Simulation summary

Bi<sub>3</sub>SeS<sub>3</sub> (P2<sub>1</sub>/m); r2SCAN (remark: without LO-TO splitting); highest zone-center phonon: 274 cm-1